DFT results

formula, case, method, remark, result
"hydrogen-terminated Si(001)-2×1 surface, in-plane strain −3.0% (positive = tensile)", "reaction SiH4(g) + H* → SiH3* + H2(g) (exchange with a surface group; the molecule's Si atom gives one of its own H atoms to the leaving group, and takes the surface's) at a surface Si atom, 2.22 nm² slab cell", RPBE//r²SCAN+rVV10, not checked against measurements, "binding energy before reaction (negative if bound) 0.11 eV; energy change on going from the separated reactants to the separated products 0.06 eV; E_rxn with the gaseous product still adsorbed, relative to the separated reactants 0.10 eV; energy cost of desorbing the gaseous product from the surface -0.04 eV"
α-cristobalite SiO2 cut along the (101) plane and hydroxylated to 4.9 Q³ Si–OH groups per nm², "etch step (*O)3Si(OCH3) + HF(g) → (*O)2SiF(OCH3) + *OH (HF breaking the Si-O back bond), periodic slab with a lateral area of 1.63 nm²", HSE06-D3(BJ)//r²SCAN+rVV10, not checked against measurements, "binding energy of the reactant to the surface (negative if bound) -0.72 eV; ΔE (separated reactants → product) 0.37 eV; reaction energy E_rxn of product formation at the best site located, referenced to infinitely separated reactants -0.30 eV"